PBE0-D3(BJ)//ωB97X-D3(BJ) run on reaction SnCl3(OH)(g) + e⁻ → SnCl2(OH)⁺(g) + Cl(g) + 2e⁻ (remark: not checked against measurements) finished: thermochemical threshold energy at 0 K = 12.03 eV
CCSD(T)//ωB97X-D3(BJ) run on gas-phase ion-pair formation e⁻ + GaH(OMe)2 → GaH(OMe)⁺ + OCH3⁻ + e⁻ (remark: not checked against measurements) finished: thermochemical threshold energy at 0 K = 9.53 eV
ωB97M-V//ωB97X-D3(BJ) run on gas-phase dissociative electron attachment e⁻ + i-C3F7OCH3 → i-C3F7⁻ + OCH3, parent molecule: heptafluoroisopropyl methyl ether (remark: not checked against measurements) finished: thermochemical threshold energy at 0 K = 1.31 eV
PBE0-D3(BJ)//ωB97X-D3(BJ) run on gas-phase ion-pair formation e⁻ + FeCp(CO) → FeCp⁻ + CO⁺ + e⁻ (remark: not checked against measurements) finished: thermochemical threshold energy at 0 K = 15.15 eV
ωB97M-V//ωB97X-D3(BJ) run on gas-phase dissociative electron attachment e⁻ + Se(OH)(OMe) → Se(OMe)⁻ + OH (remark: not checked against measurements) finished: thermochemical threshold energy at 0 K = 1.03 eV
B2GP-PLYP-D3(BJ)//ωB97X-D3(BJ) run on gas-phase ion-pair formation e⁻ + InBr3(SMe2) → InBr3⁻ + Me2S⁺ + e⁻ (remark: not checked against measurements) finished: thermochemical threshold energy at 0 K = 7.27 eV
PBE0-D3(BJ)//ωB97X-D3(BJ) run on CF3⁻ formation from PH2(CF3) by gas-phase DEA with loss of neutral PH2 (remark: not checked against measurements) finished: thermochemical threshold energy at 0 K = 1.43 eV
CCSD(T)//ωB97X-D3(BJ) run on gas-phase ion-pair formation e⁻ + ZnPh → Zn⁺ + Ph⁻ + e⁻ (remark: not checked against measurements) finished: thermochemical threshold energy at 0 K = 9.46 eV
PBE0-D3(BJ)//ωB97X-D3(BJ) run on gas-phase negative ion formation via e⁻ + RuH2(PF3)4 → RuH(PF3)4 + H⁻ (remark: not checked against measurements) finished: thermochemical threshold energy at 0 K = 2.48 eV
ωB97M-V//ωB97X-D3(BJ) run on H⁻ + Ge(OH)3⁺ ion-pair channel of gas-phase GeH(OH)3 under electron impact (remark: not checked against measurements) finished: thermochemical threshold energy at 0 K = 10.40 eV
CCSD(T)//ωB97X-D3(BJ) run on gas-phase electron-impact dissociative ionization e + BH2(OH) → BH2⁺ + OH + 2e (remark: not checked against measurements) finished: thermochemical threshold energy at 0 K = 14.69 eV
ωB97M-V//ωB97X-D3(BJ) run on gas-phase dissociative electron attachment e⁻ + ScH(OMe)2 → Sc(OMe)2 + H⁻ (remark: not checked against measurements) finished: thermochemical threshold energy at 0 K = 2.36 eV
ωB97M-V//ωB97X-D3(BJ) run on gas-phase dissociative electron attachment e⁻ + SiMe3(CH2Ph) → SiMe2(CH2Ph) + CH3⁻ (remark: not checked against measurements) finished: thermochemical threshold energy at 0 K = 3.97 eV
ωB97M-V//ωB97X-D3(BJ) run on the gas-phase dissociative electron attachment e⁻ + TeCl(SMe) → Te(SMe)⁻ + Cl (remark: not checked against measurements) finished: thermochemical threshold energy at 0 K = 0.68 eV
PBE0-D3(BJ)//ωB97X-D3(BJ) run on the gas-phase dissociative electron attachment e⁻ + SiCl2(NCO) → SiCl2⁻ + NCO (remark: not checked against measurements) finished: thermochemical threshold energy at 0 K = 2.00 eV
r2SCAN-D4//ωB97X-D3(BJ) run on gas-phase dissociative electron attachment e⁻ + Ru(allyl)I(CO) → Ru(allyl)(CO) + I⁻ (remark: not checked against measurements) finished: thermochemical threshold energy at 0 K = 0.05 eV
B2GP-PLYP-D3(BJ)//ωB97X-D3(BJ) run on electron-induced heterolytic cleavage SnH2Cl → SnHCl⁺ + H⁻ with isomerization of the cation in the gas phase (remark: not checked against measurements) finished: thermochemical threshold energy at 0 K = 9.43 eV
PBE0-D3(BJ)//ωB97X-D3(BJ) run on gas-phase dissociative electron attachment e⁻ + SnH3(SiMe3) → SnH2(SiMe3) + H⁻ (remark: not checked against measurements) finished: thermochemical threshold energy at 0 K = 2.42 eV
ωB97M-V//ωB97X-D3(BJ) run on the gas-phase dissociative electron attachment e⁻ + ReOBr → ReO⁻ + Br (remark: not checked against measurements) finished: thermochemical threshold energy at 0 K = 2.39 eV
PBE0-D3(BJ)//ωB97X-D3(BJ) run on ionizing collision of an electron with a free OsF6 molecule producing OsF5 + F⁺ + 2e (remark: not checked against measurements) finished: thermochemical threshold energy at 0 K = 20.82 eV
PBE0-D3(BJ)//ωB97X-D3(BJ) run on Cl atom elimination from GeHFCl2 upon gas-phase electron capture to leave the GeHFCl⁻ anion (remark: not checked against measurements) finished: thermochemical threshold energy at 0 K = 1.23 eV
PBE0-D3(BJ)//ωB97X-D3(BJ) run on gas-phase dissociative electron attachment e⁻ + BMe(NMe3) → B(NMe3) + CH3⁻ (remark: not checked against measurements) finished: thermochemical threshold energy at 0 K = 3.54 eV
PBE0-D3(BJ)//ωB97X-D3(BJ) run on gas-phase ion-pair formation e⁻ + Mo(MeCp)(NO) → Mo(MeCp)⁺ + NO⁻ + e⁻ (remark: not checked against measurements; a ground state's spin is unsure) finished: thermochemical threshold energy at 0 K = 8.95 eV
ωB97M-V//ωB97X-D3(BJ) run on the gas-phase dissociative ionization e⁻ + Zr(NMe2)(OH)2 → Zr(NMe2)(OH) + OH⁺ + 2 e⁻ (remark: not checked against measurements; a ground state's spin is unsure; spin-contaminated) finished: thermochemical threshold energy at 0 K = 18.67 eV
r2SCAN-D4//ωB97X-D3(BJ) run on gas-phase electron-impact dissociative ionization e + GeH3(NCO) → GeH3⁺ + NCO + 2e (remark: not checked against measurements) finished: thermochemical threshold energy at 0 K = 12.14 eV
ωB97M-V//ωB97X-D3(BJ) run on the gas-phase ion-pair formation e⁻ + MoClBr3 → MoClBr2⁺ + Br⁻ + e⁻ (remark: not checked against measurements) finished: thermochemical threshold energy at 0 K = 8.32 eV
r2SCAN-D4//ωB97X-D3(BJ) run on gas-phase electron-impact dissociative ionization e + NbO(NH2)3 → NbO(NH2)2⁺ + NH2 + 2e (remark: not checked against measurements; a structure keeps a stray imaginary mode) finished: thermochemical threshold energy at 0 K = 10.84 eV
PBE0-D3(BJ)//ωB97X-D3(BJ) run on gas-phase dissociative electron attachment e⁻ + EtCOOH → CH3CH2CO + OH⁻, parent molecule: propionic acid (remark: not checked against measurements) finished: thermochemical threshold energy at 0 K = 3.03 eV
PBE0-D3(BJ)//ωB97X-D3(BJ) run on gas-phase dissociative electron attachment e⁻ + GeH3(NEt2) → GeH2(NEt2) + H⁻ (remark: not checked against measurements) finished: thermochemical threshold energy at 0 K = 2.60 eV
r2SCAN-D4//ωB97X-D3(BJ) run on electron-induced dipolar dissociation of gaseous WF3(OH) into WF3⁺ and OH⁻ (remark: not checked against measurements; a ground state's spin is unsure) finished: thermochemical threshold energy at 0 K = 11.27 eV
ωB97M-V//ωB97X-D3(BJ) run on the gas-phase ion-pair formation e⁻ + HfMeCl3 → HfCl3⁺ + CH3⁻ + e⁻ (remark: not checked against measurements) finished: thermochemical threshold energy at 0 K = 11.14 eV
r2SCAN-D4//ωB97X-D3(BJ) run on gas-phase dissociative ionization e⁻ + MoCl4(PMe3)2 → MoCl4(PMe3)⁺ + PMe3 + 2 e⁻ (remark: not checked against measurements) finished: thermochemical threshold energy at 0 K = 9.07 eV